Simulation summary

AgTi4Se8 [F-43m, no. 216] by DFT-r2SCAN -> avg. Bader charge (Ag) 0.36 e, avg. Bader charge (Ti) 1.71 e, avg. Bader charge (Se) -0.90 e
La4IrSe2S [P2/m, no. 10] by r2SCAN+rVV10 -> avg. Bader charge (La) 1.58 e, avg. Bader charge (Ir) -2.03 e, avg. Bader charge (Se) -1.40 e, avg. Bader charge (S) -1.49 e
NbFeRh6 [P4/mmm, no. 123] by DFT-r2SCAN -> avg. Bader charge (Nb) 1.51 e, avg. Bader charge (Fe) 0.79 e, avg. Bader charge (Rh) -0.38 e
Rh6SiB3 [P21/m] by DFT-r2SCAN -> avg. Bader charge (Rh) -0.23 e, avg. Bader charge (Si) 0.97 e, avg. Bader charge (B) 0.14 e